Simulation summary

a-Al2O3 (7.2 OH/nm²), surface O atom (bonded to H and 2 Al; donating an H bond to O; 2.5 Å below the adsorbate-free surface's top heavy atom) beside intact adsorbed Hf(OMe)4, adsorption density 0.90 nm⁻²; r²SCAN ΔSCF on r²SCAN+rVV10 geometries (remark: its lab check passed, but had no case like this; one small patch, and a learned potential made the glass; the surface is metastable, as it has a lower form; partly dissociated, with a bond stretched by over 18%; a bond of the surface opens); O 1s core-electron binding energy (CEBE) from the adsorbate-free substrate's vacuum level on a scale anchored to one measured line 537.65 eV; O 1s binding energy shift relative to the substrate peak 1.61 eV; O 1s initial-state shift vs. the substrate line 1.05 eV; O 1s XPS shift due to final-state effects, measured from the substrate's own peak 0.56 eV
Re_Mo in free-standing monolayer 2H-MoSe2; rev-vdW-DF2 (remark: a lower bound, as the guest's own compounds aren't counted; not checked against measurements); neutral-state formation energy at Mo-rich chemical potentials, with hexagonal close-packed rhenium as the Re source 1.85 eV; neutral-state formation energy at Se-rich chemical potentials, with hexagonal close-packed rhenium as the Re source 0.00 eV
the gas-phase ion-pair formation e⁻ + AlCl3(NMe3) → AlCl3⁻ + NMe3⁺ + e⁻; r²SCAN-D4//ωB97X-D3(BJ) (remark: not checked against measurements); thermochemical threshold at 0 K 7.84 eV
gas-phase dissociative ionization e⁻ + SiF3(acac) → SiF3⁺ + acac + 2 e⁻, acac: acetylacetonato; ωB97M-V//ωB97X-D3(BJ) (remark: not checked against measurements); thermochemical threshold at 0 K 13.84 eV